{"formula": "silicon precursor trisilylamine on pristine Ti(0001)", "case": "coverage 0.84 per nm², reacted: split into Si3NH3 (on Ti) and 6 × H (on Ti), 6 Si-H bonds opened", "xc": "r2SCAN+rVV10", "remark": "may include a change of the slab's magnetic state; the slab's magnetism is unchecked; the slab's magnetism is probably much exaggerated", "dispersion component of the adsorption energy from the nonlocal correlation functional [eV]": -0.69}
{"formula": "GeH4 adsorbed on bare Cu(100)", "case": "coverage 0.99 per nm², reacted: split into GeH3 (on Cu) and H (on Cu), 1 Ge-H bond opened", "xc": "r2SCAN+rVV10", "dispersion component of the adsorption energy from the nonlocal correlation functional [eV]": -0.31}
{"formula": "CoCp2 adsorbed on Ge(100)-(2×1), with one Cl on each dimer atom", "case": "intact molecule, surface coverage 0.78 nm^-2", "xc": "r2SCAN+rVV10", "remark": "the gap nearly closes, so it's sensitive to the cell and method", "dispersion component of the adsorption energy from the nonlocal correlation functional [eV]": -0.38}
{"formula": "CF2 on the (111) face of fluorinated bixbyite In2O3 with 10.1 F/nm²", "case": "intact molecule, surface coverage 0.56 nm^-2", "xc": "r2SCAN+rVV10", "remark": "electrons probably enter the slab's conduction band, so it's sensitive to the cell and method; a lower structure may have been missed; one of several forms of this termination", "dispersion component of the adsorption energy from the nonlocal correlation functional [eV]": -0.20, "ΔE_ZPE on adsorption [eV]": 0.16, "maximum harmonic frequency of the adsorbate [1/cm]": 1244}